crystal  space group  system  method  remark  result
Tc + Ag system (two neutral atoms in free space)  -  state: lowest found, ratio: interaction energy / unscreened nuclear repulsion energy  scalar-relativistic r²SCAN  not checked against measurements  screening function (0.35 Å apart) 0.0974; screening function (0.4 Å apart) 0.0763; screening function (0.45 Å apart) 0.0610; screening function (0.5 Å apart) 0.0499; screening function (0.6 Å apart) 0.0343; screening function (0.7 Å apart) 0.0234
cluster of 6 copper atoms on the molybdenum (110) surface with half a monolayer of oxygen ordered (2×1) in threefold hollow sites  -  non-reacted adsorption configuration  RPBE  the same calculation in r2SCAN+rVV10 missed its lab check; a larger cell may hold a lower, longer shape  energy of the heaped or upright form less the flat-lying form -0.19 eV
pristine monoclinic HfO₂(001)  -  surface Hf atom (bonded to 4 O, and to S of the adsorbate; 0.8 Å below the adsorbate-free surface's top heavy atom) beside reacted H2S (split into SH (on Hf) and H (on O)), surface concentration Γ = 0.95 nm⁻²  HSE06 ΔSCF on r²SCAN+rVV10 geometries  its lab check passed, but had no case like this; the surface is metastable, as it has a lower form; its calibration, in a metal, may not carry over; other products may be lower; less sure for a transition metal in a compound  core-level Hf 4f7/2 binding energy (from the vacuum level of the adsorbate-free surface, calibrated to one measured line) 21.88 eV
methyl-functionalized amorphous SiO₂ (model of SiOCH) with 2.8 Si-CH₃/nm² and 1.4 OH/nm²  -  reaction O-H* + MoO2Cl2 → O-MoO2Cl* + HCl at a full inhibitor layer of trimethoxy(propyl)silane (bound by Si(nPr)(OMe)3 + H* → SiC5H13O2* + CH4O; 0.7 per nm²), 1.45 nm² surface unit cell, gas-phase pressure of 10 Pa  transition-state theory on HSE06-D3(BJ)//r²SCAN+rVV10  not checked against measurements; one patch of a glass that a learned potential made; the slab may have a lower form; with estimated vibrations  Arrhenius activation energy of the reaction from the adsorbed state (400 °C) 1.04 eV; log10 of the rate constant of the reaction from the adsorbed state in s⁻¹ (400 °C) 5.5; log10 of the reverse rate constant in s⁻¹ (400 °C) 7.5; log10 of the reaction probability per collision (400 °C) -8.8
rock-salt TiN  Fm3̄m  titanium vacancy paired with a gold-for-titanium substitution (V_Ti–Au_Ti), minimum-energy geometry along the jump path  r2SCAN  not checked against measurements  lowest principal value of the elastic dipole (positive if it expands the crystal) 8.1 eV; middle principal value of the elastic dipole (positive if it expands the crystal) 14.4 eV; highest principal value of the elastic dipole (positive if it expands the crystal) 20.9 eV
non-crystalline In–Ga–Zn oxide with [In]:[Ga]:[Zn] = 1:1:4  -  O atom (bonded to 4 Zn; 2.66 Å from the defect) at an O vacancy holding one H (charge -1; as H on metal; the missing O was bonded to 4 Zn; nearest metals Zn at 1.9 Å, Zn at 2.1 Å, Zn at 2.1 Å, Zn at 2.8 Å and Zn at 3.0 Å)  LAK on r²SCAN geometries  such values missed their lab check; a learned potential made the glass; it may ionize in a larger cell; metals trap two of the electrons, and in HSE06 such forms are almost never as stable as charge +1  quadrupole coupling C_Q of ¹⁷O -3.54 MHz
polar Pca2₁ ZrO₂ containing Gd on 6.25% of cation sites together with compensating O-site vacancies on 1.56% of O sites  -  (001) epitaxial film, biaxial strain of +2%, alloy modelled by one Zr₃₀Gd₂O₆₃ SQS, spatially uniform switching where the spacer layers turn polar and the polar layers turn into spacers  LDA  not checked against measurements  energy of the reversed state relative to the start, with the dopants left in place 1.1 meV per formula unit; spontaneous polarization (half the charge switched along c) 44.6 μC/cm²
Pca2_1 ZrO₂:(La,Y) with 3.12% La and 3.12% Y on the cation sublattice and 1.56% charge-compensating V_O on the O sublattice  -  fully relaxed, single Zr₃₀LaYO₆₃ SQS  HSE06  -  mean static permittivity (at fixed strain) 25.4; static permittivity along the long axis a (at fixed strain) 21.7; static permittivity along b (at fixed strain) 26.5; static permittivity along the polar axis c (at fixed strain) 28.0
clean Si(001)-2×1 with a single P atom immediately beneath the site  -  reaction PH3(g) → PH2* + H* (dissociative adsorption) at the two atoms of one dimer (bare Si and bare Si), lateral cell area of 2.36 nm²  transition-state theory on RPBE//r²SCAN+rVV10  r2SCAN+rVV10 missed its lab check on barriers  log10 of the rate of crossing the barrier in s⁻¹ (from the gas at 1 Torr, per free site, 400 °C) 1.6; log10 of the rate of crossing the barrier in s⁻¹ (from the gas at 1 Torr, per free site, 600 °C) 1.7; log10 of the rate of crossing the barrier in s⁻¹ (from the gas at 1 Torr, per free site, 800 °C) 1.9; log10 of the rate of crossing the barrier in s⁻¹ (from the gas at 1 Torr, per free site, 1000 °C) 2.0
N occupying the oxygen site in underdense a-InGaZnO₄ (ρ = 5.53 g cm⁻³)  -  O site with d(O–Ga) = 1.86 Å, d(O–Zn) = 1.94 Å and d(O–In) = 2.32, 2.40 Å in the defect-free cell, εF at CBM, μ = ½E(N₂) and ½E(O₂)  HSE06 (relaxed in HSE06)  a learned potential made the glass; not checked against measurements, and a related check on crystals missed; one site in one model  formation energy (charge 0) 4.95 eV; formation energy (charge -1) 3.83 eV
clean (111) surface of iridium  -  Cl atom (bonded to 3 Ir of the surface) of adsorbed atomic Cl, surface concentration Γ = 0.98 nm⁻²  r²SCAN+rVV10  -  shortest bond length Cl-Ir (to the surface) 2.47 Å; longest bond length Cl-Ir (to the surface) 2.48 Å; height above the adsorbate-free surface's top heavy atom 1.9 Å
gaseous RuHCl⁻  -  anion of: chlorohydridoruthenium  ωB97M-V//ωB97X-D3(BJ)  -  ground-state spin multiplicity 4
HF on beta-Si₃N₄ (101̄0) having 4.5 NH₂/nm² plus 4.5 NH/nm²  -  adsorbed as the whole molecule, 0.76 per square nanometre  RPBE-D3//r²SCAN+rVV10  not checked against measurements  adsorption energy (negative if bound) -0.76 eV
Ta impurity in a Σ3 [11̄0](112) symmetric tilt boundary of FCC Cu  -  occupying Cu lattice sites, 1.6 solutes per nm²  LAK + Landauer transport  the same calculation in r2SCAN missed its lab check on pure metals' clean boundaries; may not be converged  specific resistance added to the clean boundary's 0.414 fΩ m²; specific resistance 0.523 fΩ m²; mean electron reflection probability 37.0 %; Landauer conductance per area 0.7080 ×10¹⁵ S/m²
amorphous In-Ga-Zn oxide (In:Ga:Zn = 1:2:1)  -  Ga atom (bonded to 4 O at 1.83 to 1.91 Å) (the higher in coupling of 2 such), defect-free, quenched sample 3  r2SCAN  such values missed their lab check; a learned potential made the glass  quadrupole coupling C_Q of ⁷¹Ga 22.3 MHz; field-gradient asymmetry η 0.23
gas-phase dissociative ionization e⁻ + IrCp(CO)(py) → Ir(CO)(py) + Cp⁺ + 2 e⁻  -  py: pyridine  r²SCAN-D4//ωB97X-D3(BJ)  not checked against measurements  thermochemical threshold energy at 0 K 11.24 eV
F on O's site in amorphous In-Ga oxide (In:Ga = 2:1)  -  at an O site originally bonded to Ga at 1.92 Å, Ga at 1.93 Å, In at 2.12 Å, In at 2.17 Å  HISS  a learned potential made the glass; not checked against measurements; one site in one model  transition level below conduction band (+1/-1) -1.05 eV
substoichiometric polar Pca2_1 Hf₀.₅Zr₀.₅O₂ with uncompensated oxygen vacancies occupying 3.12% of the O sublattice  -  (001) thin film under 0% biaxial strain, one quasirandom Hf₁₆Zr₁₆O₆₂ supercell  r²SCAN+rVV10  -  density 8.258 g/cm³; effective polar phonon frequency 315 cm-1
c-Si  -  gold substitutional (Au_Si), charge +1, spin 1, about Cs symmetry, nucleus: Si with 4 Si at 2.35 to 2.36 Å, 5.94 Å from the atom with the most spin, mean of 2 alike  r²SCAN on HSE06 geometries  the ground state is unsure  net spin on the atom (in its Voronoi cell) 0.034 electrons
corundum (Al₂O₃)  -  chromium-for-aluminum substitution (Cr_Al), total magnetization (μB): 3 for q = 0, 4 for q = -1  HISS + one-dimensional multiphonon theory with HSE06 coupling  the carrier changes its orbital on the way; from an extrapolated curve; such values missed their lab check badly, and real capture can be far faster  direct multiphonon capture cross-section at 300 K (electron capture at charge 0) 7.9e-18 cm²
ordered Hf₀.₅Zr₀.₅O₂  Pc  titanium-for-hafnium substitution (Ti_Hf), ordered phase of the alloy, minimum-energy defect configuration at each q  DD-r²SCAN  not checked against measurements  relaxation volume (charge -2, Fermi level at the valence band top) 4.3 Å³; relaxation volume (charge -2, Fermi level at the conduction band bottom) -0.1 Å³
CoSi₂(1 1 0) slab  -  fluorite-type, no reconstruction, stoichiometric stepped surface with (111) terraces ending in a full Si-Co-Si layer, edge termination ranked most stable by PBEsol at the midpoint of the chemical potential range, minimum coordination number 6 (on Co)  r²SCAN+rVV10 on rescaled PBEsol geometries  not checked against measurements  surface energy 2.20 J/m2
glassy SiO_x at x = 1.5 (Si₄₄O₆₆ structural model)  -  reaction Si-O + HF → Si-F + H-O of one molecule with one Si-O bond, single 1.66 Å Si-O bond singled out for a low TS, attacked Si center bearing 3 O and 1 Si, outgoing O attached to 2 Si with its other bond 121° from the one that breaks  PBE0-D3(BJ) on r²SCAN+rVV10 geometries  not checked against measurements; the glass is a bond-switching model  energy of the molecule beside the bond before it reacts (relative to the free gas and the empty glass) -0.42 eV
dissociative ionization of gaseous Ta(NH₂) to Ta + NH₂⁺ + 2 e⁻ by electron impact  -  -  CCSD(T)//ωB97X-D3(BJ)  not checked against measurements; an atom's spin-orbit lowering may be too small  thermochemical threshold energy at 0 K 15.02 eV